Calculated properties

compound  symmetry  system  theory  remark  result
monoclinic Sn3TiS6Se2  C2, No. 5  point defect Sn_Se^{0}, 24 atoms per supercell, pure elements as reference  r2SCAN+rVV10  -  formation energy 0.96 eV
cubic SnNi7  Fm-3m, No. 225  -  LDA (VWN)  -  density of states within about 0.4 eV of the Fermi level 1.458 states/eV per atom; spin polarisation near the Fermi level -27.25 %; largest spin moment on one atom 0.463 μB
Sr3Pd4Sb4  Immm  neutral Pd interstitial, 33-atom cell  hybrid DFT (HSE06)  -  density of states within about 0.4 eV of the Fermi level 0.362 states/eV per atom
monoclinic Ga7As3Sb4  Cm, No. 8  point defect Pb_Ga (site 5 of 7), 1 out of 21  DFT (PBEsol)  doubtful: it includes the strain energy of another functional's geometry  substitution energy 1.43 eV
triclinic Al8Au4Pt3Ag  P1, No. 1  -  DFT (PBEsol)  doubtful: it relaxed to a cell whose proportions differ from the given one's by over 8%  density of states within about 0.4 eV of the Fermi level 0.209 states/eV per atom; energy of mixing from AgAuAl2 and PtAuAl2 in the P-1 structure -6.834 meV/atom
BaMg2AgZn  I4mm  -  optB86b-vdW  -  density of states within about 0.2 eV of the Fermi level 0.700 states/eV per atom
HgSiO3  R-3c  -  hybrid DFT (HSE06)  -  onset of strong absorption (10 per μm) 4.693 eV; reflectance at 589 nm 11.54 %; refractive index at 589 nm 2.029; extinction coefficient at 589 nm 0.000; refractive index at 193 nm 2.233; extinction coefficient at 193 nm 0.476
hexagonal InNiNb4C2  P-6m2, No. 187  -  DFT (r2SCAN)  -  lattice constant a 3.142 Å; lattice constant c 13.62 Å
orthorhombic Al3NiCoIr  Amm2, No. 38  (010) facet, 4.1 Å slab  DFT (r2SCAN)  -  density of states within about 0.2 eV of the Fermi level 0.481 states/eV per atom; spin polarisation near the Fermi level 12.11 %; largest spin moment on one atom 1.628 μB
hexagonal In6Ag3Ba2  P-62m, No. 189  -  DFT (PBEsol)  -  lowest optical phonon at the zone centre (negative if imaginary) 46.78 cm⁻¹
cubic IrTaGe  F-43m, No. 216  (110) facet, 12.6 Å slab  hybrid DFT (HSE06)  -  electron affinity 4.40 eV
hexagonal Ga3FeMg2  P6_3/mmc, No. 194  (10-10) facet, 13.5 Å slab  hybrid DFT (HSE06)  -  density of states within about 0.2 eV of the Fermi level 0.207 states/eV per atom; largest spin moment on one atom 2.873 μB